DFT results

Formula	Symmetry	System	Method	Remark	Result
rhodium aluminide	No. 221	freestanding 5.05-nm-thick (110)-oriented thin film, 24 atomic layers, 300 K, current along [1-10]	RPBE on rescaled r2SCAN geometries	not checked against measurements	width-normalised ballistic conductance for a chemical potential shift of -0.2 eV 22.4 G₀/nm; width-normalised ballistic conductance for a chemical potential shift of -0.1 eV 23.0 G₀/nm; width-normalised ballistic conductance for a chemical potential shift of +0.1 eV 27.8 G₀/nm; width-normalised ballistic conductance for a chemical potential shift of +0.2 eV 33.0 G₀/nm
gas-phase proton-transfer reaction Si(OCH<sub>3</sub>)<sub>4</sub> + PH<sub>3</sub> → CH<sub>3</sub>OSi(OCH<sub>3</sub>)(PH<sub>2</sub>)OCH<sub>3</sub> + CH<sub>3</sub>OH	-	-	ωB97X-D3(BJ)	-	Si–O bond distance (reacting bond, first reactant) 1.63 Å; BO_Mayer(Si–O) of the reacting bond in reactant 1 1.21; Hirshfeld charge of Si in the first reactant 0.55 e; r(H-P) for the reacting bond of reactant 2 1.42 Å; Mayer bond index for the H-P bond that reacts in the second reactant 0.98